| formula | symmetry | case | method | remark | result |
|---|---|---|---|---|---|
| monoclinic MoRuNi | P2₁/m | (010) surface, 8.4-Å-thick slab | r2SCAN+rVV10 | - | density of states within about 0.2 eV of the Fermi energy 1.060 states/eV per atom |
| orthorhombic Rh₂AgZn₃ | Cmmm | (010) surface, 12.7-Å-thick slab | GGA-PBEsol | - | density of states within about 0.2 eV of the Fermi energy 0.320 states/eV per atom |
| tetragonal YSc₄Pd₅ | P4/mmm | (110) surface, 4.7-Å-thick slab | GGA-PBEsol | - | density of states within about 0.2 eV of the Fermi energy 0.819 states/eV per atom |
| hexagonal MnPtGe | P-6m2 | (11-20) surface, 6.4-Å-thick slab | r²SCAN | - | density of states within about 0.2 eV of the Fermi energy 0.454 states/eV per atom; spin polarisation near the Fermi level -0.10 %; largest on-site spin moment 4.140 μB |
| rhombohedral Co₄NiAl₃ | R3m | (11-20) surface, 5.2-Å-thick slab | GGA-PBEsol | - | density of states within about 0.2 eV of the Fermi energy 1.097 states/eV per atom; spin polarisation near the Fermi level -62.83 %; largest on-site spin moment 1.894 μB |
| monoclinic CaNi₂In₂ | C2/m | (010) surface, 11.9-Å-thick slab | r2SCAN+rVV10 | - | density of states within about 0.2 eV of the Fermi energy 0.682 states/eV per atom |
| Mo2Ru3Ni | P3m1 | (11-20) surface, 6.8 Å film | r2SCAN+rVV10 | - | density of states within about 0.2 eV of the Fermi energy 1.188 states/eV per atom |
| Ta7Ir6 | R-3m | (10-11) surface, 4.5 Å film | r²SCAN | - | density of states within about 0.2 eV of the Fermi energy 1.125 states/eV per atom |
| rhombohedral Ti₄C₃Bi | R-3m | (11-20) surface, 7.9-Å-thick slab | HSE | - | density of states within about 0.2 eV of the Fermi energy 0.414 states/eV per atom |
| monoclinic YHf₂Zr₃N₆ | C2/m | (100) surface, 6.9-Å-thick slab | HISS | - | density of states within about 0.2 eV of the Fermi energy 0.192 states/eV per atom |
| WPt₃Ni | - | (010) slab, around 14 Å in thickness, indices relative to the ordered structure's axes, outermost Pt exchanged for Au | optB86b-vdW | - | density of states within about 0.2 eV of the Fermi energy 0.835 states/eV per atom |
| Hf2TiAl3 | P63/mmc | (10-10) surface, 9.2 Å film | HLE17 | - | density of states within about 0.2 eV of the Fermi energy 1.034 states/eV per atom |
| Zr2TaRh | P4/mmm | (110) surface, 9.3 Å film | LDA | - | density of states within about 0.2 eV of the Fermi energy 1.016 states/eV per atom |
| tetragonal Ni₅Cu₄ | I4/mmm | (001) surface, 7.0-Å-thick slab | GGA-PBEsol | - | density of states within about 0.2 eV of the Fermi energy 1.250 states/eV per atom; spin polarisation near the Fermi level -64.53 %; largest on-site spin moment 0.594 μB |
| kotulskite (palladium monotelluride) | P6₃/mmc | (10-10) surface, 14.4-Å-thick slab | SCAN+rVV10 | - | density of states within about 0.2 eV of the Fermi energy 0.445 states/eV per atom |
| orthorhombic CaRhBi | Pnma | (100) surface, 14.6-Å-thick slab | r²SCAN | - | density of states within about 0.2 eV of the Fermi energy 0.514 states/eV per atom |
| rhombohedral Pd₅Ni | R32 | (10-10) surface, 5.4-Å-thick slab | r²SCAN | - | density of states within about 0.2 eV of the Fermi energy 1.112 states/eV per atom; spin polarisation near the Fermi level -64.23 %; largest on-site spin moment 1.331 μB |
| tetragonal ScRhPtIn | I-4m2 | (100) surface, 6.4-Å-thick slab | optB88-vdW | - | density of states within about 0.2 eV of the Fermi energy 0.563 states/eV per atom |
| tetragonal Ag₄Al₅ | I4/mmm | (100) surface, 12.8-Å-thick slab | HSE | - | density of states within about 0.2 eV of the Fermi energy 0.275 states/eV per atom |
| trigonal BaSrPt | P3m1 | (11-20) surface, 8.8-Å-thick slab | GGA-PBEsol | - | density of states within about 0.2 eV of the Fermi energy 0.341 states/eV per atom |
| L21 TiRu₂Si | - | (110) surface, 18.9-Å-thick slab | r²SCAN | - | density of states within about 0.2 eV of the Fermi energy 0.225 states/eV per atom |
| tetragonal Mg₄Au₅Al | P4/mmm | - | r2SCAN+D3(BJ)-ATM | - | density of states within about 0.2 eV of the Fermi energy 0.234 states/eV per atom |
| Pu2Pd2In | P4/mbm | - | r²SCAN | not the ground state | density of states within about 0.2 eV of the Fermi energy 1.135 states/eV per atom; spin polarisation near the Fermi level 49.87 %; largest on-site spin moment 5.146 μB |
| hexagonal HfCu₂ | P6/mmm | (10-11) surface, 6.7-Å-thick slab | HSEsol | - | density of states within about 0.2 eV of the Fermi energy 0.513 states/eV per atom |